First-principles data

[vdW-DF3-opt2] hexagonal Ni3Sn, (10-10) surface plane, 9.1 Å film: density of states within about 0.2 eV of the Fermi energy = 1.045 states/eV per atom